Simulation summary

model SiOCH: methylated a-SiO2, 2.8 Si-CH3 nm⁻², 1.4 OH nm⁻², reaction Ru(chd)(CO)3 → Ru(chd)(CO)2* + CO (Ru(chd)(CO)3 = tricarbonyl(1,3-cyclohexadiene)ruthenium) at a full inhibitor layer of acetic acid (bound by AcOH + OH* → C2H3O2* + H2O; 0.7 per nm²), 1.45 nm² supercell, gas pressure 10 Pa by transition-state theory on HSE06-D3(BJ)//r2SCAN+rVV10 (remark: not checked against measurements; an unconfirmed saddle; one patch of a glass that a learned potential made; the slab may have a lower form; with estimated vibrations) -> log10 of the net rate per site in s⁻¹, ignoring competing reactions (150 °C) -12.3, log10 of the net rate per site in s⁻¹, ignoring competing reactions (250 °C) -10.1, log10 of the net rate per site in s⁻¹, ignoring competing reactions (350 °C) -8.5